Calculated properties

r2SCAN gives CsBF4 in Pnma a K$_0$ of 16 GPa.
r2SCAN gives CaCu$_8$Ni$_4$ in I4/mmm a volume of 12.5 Å3/atom.
r2SCAN predicts that N$_2$TiW in P4/mmm has a K$_0$ of 342 GPa.
r2SCAN predicts that B$_2$Ir$_5$Sc$_3$ in P4/mbm has a CIELAB lightness L* of 77, an a* (CIELAB colour) of 1, a CIELAB b* (+ yellow, − blue) of 7 and a CIELAB chroma C* of 8.
r2SCAN gives Pd2InGa2 in P-3m1 an average Bader volume of Pd of 19.2 Å3, an average Bader volume of In of 17.7 Å3 and an average Bader volume of Ga of 16.4 Å3.
r2SCAN predicts that EuNi$_2$Si$_2$ in I4/mmm has an unscreened plasma energy of the conduction electrons of 3.98 eV, a lowest unscreened intraband plasma energy over electric-field directions of 3.41 eV, a lowest plasmon excitation energy of 16.57 eV, a LSPR quality factor −ε′/ε″ (λ = 633 nm) of 0.33, a solar absorptivity of the opaque material of 41 % and a visible light transmission (VLT) through a 10 nm film of 47 %.
r2SCAN predicts that MoO$_6$Pd$_2$ in P4$_2$/mnm has a V$_{zz}$(Mo) of -11.6 ×10²¹ V/m², a η of the EFG at Mo of 0.24, a Mo NQCC (absolute value) of 6.16 MHz and a highest Mo NQR frequency of 1.83 MHz.
r2SCAN predicts that Ga$_3$Pu$_5$ in I4/mcm has a Pu 6d orbital occupancy per atom of 2.2, a centre of gravity of the occupied Pu 6d states with respect to the Fermi energy of -2.07 eV, a Pu 5f orbital occupancy per atom of 5.4, a centre of gravity of the occupied Pu 5f states with respect to the Fermi energy of -1.04 eV, a Ga 4s orbital occupancy per atom of 0.9 and a centre of gravity of the occupied Ga 4s states with respect to the Fermi energy of -6.08 eV.